C8H2O3Br2 (No. 2); r2SCAN+rVV10; bulk over shear modulus 2.36; longitudinal sound speed 2.90 km/s; transverse sound speed 1.51 km/s; mean sound speed 1.68 km/s; Debye temperature 211 K; minimum lattice thermal conductivity 0.58 W/(m K)
AlF6K3 (No. 225); DFT (r2SCAN); bulk over shear modulus 3.34; longitudinal sound speed 4.85 km/s; transverse sound speed 2.24 km/s; mean sound speed 2.53 km/s; Debye temperature 301 K; minimum lattice thermal conductivity 0.83 W/(m K)
AlGe3Ru4 (No. 123); DFT (r2SCAN) (remark: metallic, and in good metals electrons carry most of the heat); bulk over shear modulus 3.54; longitudinal sound speed 5.64 km/s; transverse sound speed 2.56 km/s; mean sound speed 2.88 km/s; Debye temperature 361 K; minimum lattice thermal conductivity 1.1 W/(m K)
Co2InLa2 (No. 65); DFT (r2SCAN) (remark: metallic, and in good metals electrons carry most of the heat); bulk over shear modulus 2.09; longitudinal sound speed 3.67 km/s; transverse sound speed 1.98 km/s; mean sound speed 2.21 km/s; Debye temperature 228 K; minimum lattice thermal conductivity 0.51 W/(m K)
HfCoIr (Imma); DFT (r2SCAN) (remark: metallic, and in good metals electrons carry most of the heat); bulk over shear modulus 2.24; longitudinal sound speed 4.77 km/s; transverse sound speed 2.52 km/s; mean sound speed 2.82 km/s; Debye temperature 339 K; minimum lattice thermal conductivity 0.89 W/(m K)
F3NZn3 (No. 221); DFT (r2SCAN); bulk over shear modulus 2.39; longitudinal sound speed 6.21 km/s; transverse sound speed 3.22 km/s; mean sound speed 3.60 km/s; Debye temperature 484 K; minimum lattice thermal conductivity 1.4 W/(m K)
AuSb5 (C2/m); r2SCAN+rVV10 (remark: metallic, and in good metals electrons carry most of the heat); bulk over shear modulus 2.47; longitudinal sound speed 3.51 km/s; transverse sound speed 1.80 km/s; mean sound speed 2.01 km/s; Debye temperature 200 K; minimum lattice thermal conductivity 0.44 W/(m K)
C30H46 (No. 2); r2SCAN+rVV10; bulk over shear modulus 1.84; longitudinal sound speed 4.19 km/s; transverse sound speed 2.35 km/s; mean sound speed 2.62 km/s; Debye temperature 396 K; minimum lattice thermal conductivity 1.3 W/(m K)
Mn3P (No. 82); DFT (r2SCAN) (remark: metallic, and in good metals electrons carry most of the heat); bulk over shear modulus 1.24; longitudinal sound speed 5.10 km/s; transverse sound speed 3.18 km/s; mean sound speed 3.50 km/s; Debye temperature 442 K; minimum lattice thermal conductivity 1.1 W/(m K)
C12H36AgBiI12N4 (No. 2); r2SCAN+rVV10; bulk over shear modulus 2.04; longitudinal sound speed 2.53 km/s; transverse sound speed 1.38 km/s; mean sound speed 1.54 km/s; Debye temperature 186 K; minimum lattice thermal conductivity 0.49 W/(m K)
BaMo2TeO9 (P21); DFT (r2SCAN); bulk over shear modulus 1.90; longitudinal sound speed 4.23 km/s; transverse sound speed 2.35 km/s; mean sound speed 2.62 km/s; Debye temperature 322 K; minimum lattice thermal conductivity 0.85 W/(m K)
CuRhScSn (No. 216); DFT (r2SCAN) (remark: metallic, and in good metals electrons carry most of the heat); bulk over shear modulus 3.48; longitudinal sound speed 4.82 km/s; transverse sound speed 2.20 km/s; mean sound speed 2.48 km/s; Debye temperature 290 K; minimum lattice thermal conductivity 0.79 W/(m K)
ordered Ta0.5Nb0.5Rh (No. 123); DFT (r2SCAN) (remark: metallic, and in good metals electrons carry most of the heat); bulk over shear modulus 2.92; longitudinal sound speed 5.30 km/s; transverse sound speed 2.57 km/s; mean sound speed 2.89 km/s; Debye temperature 344 K; minimum lattice thermal conductivity 0.93 W/(m K)
delafossite CoCuO2 (No. 166); r2SCAN+U; bulk over shear modulus 2.59; longitudinal sound speed 6.89 km/s; transverse sound speed 3.48 km/s; mean sound speed 3.90 km/s; Debye temperature 542 K; minimum lattice thermal conductivity 1.7 W/(m K)
CoLa2O6Zn (No. 148); r2SCAN+U; bulk over shear modulus 2.88; longitudinal sound speed 5.95 km/s; transverse sound speed 2.90 km/s; mean sound speed 3.26 km/s; Debye temperature 428 K; minimum lattice thermal conductivity 1.3 W/(m K)
GdScSi (No. 139); DFT (r2SCAN) (remark: metallic, and in good metals electrons carry most of the heat); bulk over shear modulus 1.44; longitudinal sound speed 5.14 km/s; transverse sound speed 3.09 km/s; mean sound speed 3.42 km/s; Debye temperature 357 K; minimum lattice thermal conductivity 0.77 W/(m K)